{"compound": "N on O's site near the interface of amorphous SiO2 on amorphous InGaZnO4", "system": "1.3 Å into the amorphous InGaZnO4 from interface 1", "method": "r2SCAN meta-GGA", "remark": "one site in one model; a metastable level in HSE06; the glass itself may hold the carrier; includes a wider rearrangement of the stack; an unsure charge correction; its depth differs with its charge; the same calculation in HSE06 missed its lab check", "+7/+6 CTL referenced to the VBM of amorphous InGaZnO4 [eV]": 1.05, "+4/+3 CTL referenced to the VBM of amorphous InGaZnO4 [eV]": 0.90, "+2/+1 CTL referenced to the VBM of amorphous InGaZnO4 [eV]": 1.43}
{"compound": "near-interface N_O in an a-Al2O3/a-InGaZnO4 stack", "system": "2.7 Å from interface 2 in a-InGaZnO4, coordinated by 1 Ga, 2 In and 1 Zn", "method": "r2SCAN meta-GGA", "remark": "one site in one model; the glass itself may hold the carrier; the defect moves or rebonds away from this site; not converged with the cell's size; an unsure charge correction; the same calculation in HSE06 missed its lab check", "+5/+4 CTL referenced to the VBM of amorphous InGaZnO4 [eV]": 0.49}
{"compound": "oxygen interstitial close to the amorphous HfO2/amorphous InGaZnO4 interface", "system": "0.0 Å into a-HfO2 from interface 1, q = +2: 2 O neighbours, q = -2: 1 Ga + 1 Hf + 1 Zn neighbours", "method": "HSE06 hybrid DFT", "remark": "one site in one model; includes a wider rearrangement of the stack; the defect moves or rebonds away from this site; this method missed its lab check", "+1/0 CTL referenced to the VBM of amorphous InGaZnO4 [eV]": 1.11, "depth of the (+1/0) defect level below the conduction band edge of amorphous InGaZnO4 [eV]": 1.52, "+1/0 CTL referenced to the VBM of amorphous HfO2 [eV]": 0.84, "depth of the (+1/0) defect level below the conduction band edge of amorphous HfO2 [eV]": 4.71}